DFT results

* Cd2Zn3S3Te2 (R3m), (11-20) surface, 6.1 Å film: PBE+D3 IP 5.57 eV
* GaInS3(010) (No. 9), t_film = 10.0 Å: HSE06@PBE electron affinity (EA) 4.76 eV